First-principles data

compound  space group  case  method  remark  Bi 4f core-level shift with respect to Bi_Ge in the +1 charge state [eV]
diamond-cubic germanium  Fd-3m, No. 227  substitutional silicon impurity complexed with a substitutional bismuth impurity, at the measured lattice, charge +1, atom: Bi with 1 Si at 2.64 Å and 3 Ge at 2.69 Å, part of the defect  PBEsol ΔSCF on r²SCAN geometries  such values missed their lab check, which had only other elements; one k-point can split like atoms by about 0.3 eV; the frozen core may make Bi's shifts too large; less sure, as charge may have moved towards the hole  0.02